DFT results

With vdW-DF-cx, we obtain for LaRhP (I41md) a density of states within about 0.2 eV of the Fermi energy of 0.567 states/eV per atom.

With DFT-r2SCAN, we obtain for the Pd8SnAs2(100) surface (P-1) (4.5 Å film) a density of states within about 0.2 eV of the Fermi energy of 0.369 states/eV per atom.

With DFT-r2SCAN, we obtain for a sheet of ZrTaSnSe6 (Cm) (1 layer) a density of states within about 0.2 eV of the Fermi energy of 0.245 states/eV per atom.

Calculations on the MgY2Ga2(100) surface (P4/mbm) (7.3 Å film) with vdW-DF3-opt2 (remark: doubtful) yield a density of states within about 0.2 eV of the Fermi energy of 1.100 states/eV per atom.

With rMS-RPBEl, we obtain for the TiV2C(010) surface (Cmcm) (13.0 Å film) a density of states within about 0.2 eV of the Fermi energy of 0.771 states/eV per atom.

With vdW-DF2, we obtain for the LaCuNiGe2(100) surface (P4/nmm) (8.4 Å film) a density of states within about 0.2 eV of the Fermi energy of 0.635 states/eV per atom.

Calculations on the CrFe2Al(110) surface (P4/mmm) (3.9 Å film) with rev-vdW-DF2 (remark: doubtful) yield a density of states within about 0.2 eV of the Fermi energy of 1.021 states/eV per atom, a spin polarisation near the Fermi level of -33.31 % and a largest atomic spin magnetic moment of 1.277 μB.

Calculations on Sr2PdIn2 (C2/m) with DFT-PBEsol yield a density of states within about 0.2 eV of the Fermi energy of 0.623 states/eV per atom.

With N12, we obtain for the TiRuRhIn(110) surface (F-43m) (6.6 Å film) a density of states within about 0.2 eV of the Fermi energy of 0.712 states/eV per atom.

Calculations on VAgAl2 (P4/mmm) with vdW-DF-C09 yield a density of states within about 0.2 eV of the Fermi energy of 0.406 states/eV per atom and a mean Fermi speed of 4.219 10⁵ m/s.

Calculations on the Mg3Pd(11-20) surface (P63/mmc) (6.9 Å film) with DFT-r2SCAN yield a density of states within about 0.2 eV of the Fermi energy of 0.447 states/eV per atom.

Calculations on the Y4Ge2N(001) surface (I4/mmm) (7.5 Å film) with r2SCAN+rVV10 yield a density of states within about 0.2 eV of the Fermi energy of 0.720 states/eV per atom.

With DFT-PBEsol, we obtain for the PtAu5(010) surface (Cmmm) (17.9 Å film) (remark: doubtful: the k-mesh, or the interpolation on it, may be too coarse) a density of states within about 0.2 eV of the Fermi energy of 0.322 states/eV per atom.

Calculations on the MgPd4Sn2(0001) surface (R-3m) (21.7 Å film) with DFT (LDA) yield a density of states within about 0.2 eV of the Fermi energy of 0.462 states/eV per atom.

Calculations on the Sc4FeCo3(100) surface (I4/mmm) (10.8 Å film) with HISS yield a density of states within about 0.2 eV of the Fermi energy of 0.313 states/eV per atom, a spin polarisation near the Fermi level of -2.83 % and a largest atomic spin magnetic moment of 2.933 μB.

Calculations on a slab cut parallel to the (110) plane of Zr3Se (about 8 Å thick, with Ti for the outermost Zr) with DFT-PBEsol yield a density of states within about 0.2 eV of the Fermi energy of 1.300 states/eV per atom, a spin polarisation near the Fermi level of 6.54 % and a largest atomic spin magnetic moment of 0.513 μB.